With r2SCAN meta-GGA, we obtain for TlYNbO2 (Cm) a formation enthalpy of -2.2 eV atom⁻¹. With r²SCAN+U, we obtain for Cu2SiO4 (#134) a formation enthalpy of -1.7 eV atom⁻¹. Calculations on B2S3 (boron sulfide) (#5) with r2SCAN meta-GGA yield a formation enthalpy of -0.5 eV atom⁻¹. In the lab, B2S3 (phase not stated) shows a formation enthalpy of -252.2 kJ/mol (298.15 K). With r²SCAN+rVV10, we obtain for Pt2SnVSe6 (#6) a formation enthalpy of -0.6 eV atom⁻¹.